compound	symmetry	system	theory	result
Pd3PtTe8	#164	-	HSE06	computed band gap 0.0 eV
Zn2AgSc4Mg	#166	(11-20)-oriented surface, 9.6 Å thick film	HSEsol	density of states within about 0.2 eV of the Fermi level 0.735 states/eV per atom